Calculated properties

According to LC-ωPBE-D3(BJ)/SMD//B3LYP-D4, the silicon nitride wet-etch step in which water, aided by NH$_3$, cleaves the Si-N bond of the model cluster Si(NHSiH$_3$)$_2$(NH$_2$)-NH$_2$ in aqueous solution (plus 3 explicit H2O, etchant conc. 1 M, proceeding associatively) (remark: this method missed its lab check; in ωB97M-V/SMD it lies below a neighboring minimum, so is no barrier from that side) has a Gibbs energy of the second transition state relative to the separated reactants (2 H transfers, 25 °C) of 61.1 kJ/mol and a Gibbs energy of the third transition state relative to the separated reactants (Si-N breaks, 25 °C) of 9.9 kJ/mol.
According to DLPNO-CCSD(T)/CBS//B3LYP-D4 plus ωB97M-V/SMD solvation, neutral Si–O bond hydrolysis in Si(OH)$_2$F–OSiH$_3$ (SiO$_2$ cluster model) in water (model with 2 extra explicit waters, reacting associatively in pure water) (remark: this method missed its lab check; in ωB97M-V/SMD it lies below a neighboring minimum, so is no barrier from that side) has a Gibbs energy of the second transition state relative to the separated reactants (H transfer, 25 °C) of 69.4 kJ/mol and a Gibbs energy of the third transition state relative to the separated reactants (H transfer, 25 °C) of 68.8 kJ/mol.
At the r2SCAN-D4/SMD//B3LYP-D4 level, the cleavage by aqueous HF of the Nb–N bond in a NbO(OH)₂-NHNbO(OH)₂ cluster modeling the oxidized surface of niobium nitride (explicit solvation by 3 further H2O, 1 mol dm⁻³ etchant, mechanism in which the metal first coordinates the new ligand) (remark: this method missed its lab check; in ωB97M-V/SMD it lies below a neighboring minimum, so is no barrier from that side; includes the metal's uptake of water; the metal may hold too few waters; forms with a further bridge, which can be much lower, were left out) shows a Gibbs energy of the second transition state relative to the separated reactants (H transfer, 25 °C) of -69.4 kJ/mol.
At the PBE0-D3(BJ)/SMD//B3LYP-D4 level, the Si–O bond-breaking reaction of the HF$_2$⁻ anion with the aluminum silicate cluster SiF$_3$-OAl(OH)$_2$(H$_2$O) in water (plus 3 explicit H2O, etchant conc. 1 M, proceeding associatively) (remark: this method missed its lab check; in ωB97M-V/SMD it lies below a neighboring minimum, so is no barrier from that side; includes the metal's uptake of water; the metal may hold too few waters; forms with a further bridge, which can be much lower, were left out) shows a Gibbs energy of the second transition state relative to the separated reactants (2 H transfers, 25 °C) of -29.1 kJ/mol.